First-principles data

Q: What does r²SCAN+rVV10 give for the band of the rock of CH3 bonded to N (mixed with the antisymmetric N-C stretch of CH3 bonded to N; the 3rd highest in wavenumber of 3 such; 6 modes per cell) at the reacting site after the step N-H* + Hf(NMe2)4 → N-Hf(NMe2)3* + HNMe2 on β-Si3N4(10-10) with 4.5 NH2 and 4.5 NH per nm² (1.3 nm² cell) (remark: such values missed their lab check in r2SCAN+rVV10; the product may have lower forms)?
A: The intensity-weighted centroid of the harmonic frequencies is 1078 1/cm and the harmonic wavenumber after deuteration (H → D) is 830 1/cm.

Q: What does RPBE + harmonic transition-state theory on rescaled r²SCAN geometries and vibrations give for Ar migration by the interstitial mechanism in TiSi2 (Fddd) (at rest Ar takes a site of Si and pushes that atom out, with a the shortest axis and c the longest, in the fastest direction, along [001], under 1 bar of Ar, as if the solution stayed dilute and no compound formed) (remark: not checked against measurements; the small cell strains the interstitial, raising its energy; the small cell strains the saddle, raising its energy; one saddle of the network is mostly a move of host atoms, with an assumed prefactor; an unconverged hop may be higher; a lower path may have been missed)?
A: The log₁₀ of the permeability Φ (atoms m⁻¹ s⁻¹) at 100 °C is -115.3, the log₁₀ of the permeability Φ (atoms m⁻¹ s⁻¹) at 400 °C is -57.4 and the log₁₀ of the permeability Φ (atoms m⁻¹ s⁻¹) at 800 °C is -30.6.

Q: What does r²SCAN+rVV10 give for the reaction SiHCl* → SiCl* + H* (decomposition of an adsorbed fragment; the group's H moves to a surface Ge atom that is two bonds from its site) bridging the two atoms of one dimer (Ge and Ge) on otherwise clean Si(001)-2×1, with its top layer of Ge (2.36 nm² cell) (remark: this method missed its lab check on barriers)?
A: The activation energy is 1.15 eV and the activation barrier for the reverse reaction is 0.86 eV.

Q: What does harmonic transition-state theory on optB88-vdW//rev-vdW-DF2 give for SiH3Cl* ⟶ SiH3* + Cl* on a 19.1 nm⁻² Ir-precovered, Si-terminated IrSi(011) surface (b < a < c) (1.57 nm² cell) (remark: the same calculation in rev-vdW-DF2 missed its lab check on clean surfaces' barriers; it may split as it lands; the path may rise further; only an estimate, as no saddle converged; may be too fast, as any rise to the separated fragments isn't counted; a reactant or product has no intact minimum; further bonds break past the saddle)?
A: The log₁₀ of the forward rate constant k_f (s⁻¹) at 200 °C is 9.8, the log₁₀ of the forward rate constant k_f (s⁻¹) at 300 °C is 10.1 and the log₁₀ of the forward rate constant k_f (s⁻¹) at 400 °C is 10.3.

Task: estimate the r²SCAN+rVV10 on r²SCAN geometries result for Fe interstitial in a-Si3N4 (Fermi level at mid-gap) (remark: not checked against measurements; a learned potential made the glass; the guest binds to a flaw of the glass in some cells; charge or spin leaves the guest in some cells; an electronic state is unsure).
Answer: energetically favoured charge state 0.00 e

Task: estimate the harmonic transition-state theory on r²SCAN+rVV10//rev-vdW-DF2 result for chlorine loss from adsorbed SiClN(CH3)2 (SiClN(CH3)2* → SiN(CH3)2* + Cl*) on the Ni/Si-terminated NiSi(010) slab with bulk axes b < a < c (remark: the same calculation in rev-vdW-DF2 missed its lab check on barriers).
Answer: log₁₀ of the forward rate constant k_f (s⁻¹) at 200 °C 4.5, log₁₀ of the forward rate constant k_f (s⁻¹) at 300 °C 6.0, log₁₀ of the forward rate constant k_f (s⁻¹) at 400 °C 7.0 and log10 of the reverse rate coefficient in s⁻¹ per surface site at 300 °C, for unit coverages of the reacting species 6.1

Task: estimate the optB88-vdW//rev-vdW-DF2 result for the reaction Al(CH3)* → Al* + CH3* on Al-terminated γ-TiAl(110) precovered with 15.3 Al per nm² (1.37 nm² cell) (remark: the same calculation in rev-vdW-DF2 missed its lab check on clean surfaces' barriers).
Answer: transition-state energy relative to the adsorbed reactant 0.74 eV, reverse activation barrier from the separately adsorbed products 0.78 eV and difference in gas-referenced transition-state energy between the covered and clean surfaces (covered − clean) -0.40 eV

Q: What does DFT-r2SCAN give for the Ni_Mo-O_i pair in molybdenum (Im-3m) (108-site supercell) (remark: not checked against measurements; the interaction reaches far, so further shells and periodic images may matter; only an order of magnitude, with no vibrational entropy)?
A: The log₁₀ K_pair at 100 °C (dilute-limit equilibrium ratio of pair concentration to the product of isolated-solute concentrations, all per host atom) is 16.1 and the log₁₀ K_pair at 400 °C (dilute-limit equilibrium ratio of pair concentration to the product of isolated-solute concentrations, all per host atom) is 9.0.